First-principles data

A surface Zn atom (bonded to 2 F and O, and to I of the adsorbate; 1.3 Å below the adsorbate-free surface's top heavy atom) beside reacted SiH2I2 (split into FH2ISi (with F from the slab, with no bond to the surface) and I (on Zn)) on fluorinated wurtzite ZnO(10-10), with 11.9 F per nm² (coverage 0.75 per nm²) was studied in r2SCAN+rVV10 (remark: the surface is metastable, as it has a lower form; other products may be lower), where its minimum Zn–F bond length equals 1.95 Å, its longest Zn–F bond length equals 2.04 Å, its zinc–oxygen bond length equals 1.99 Å and its Zn–I(ads) bond length equals 2.56 Å.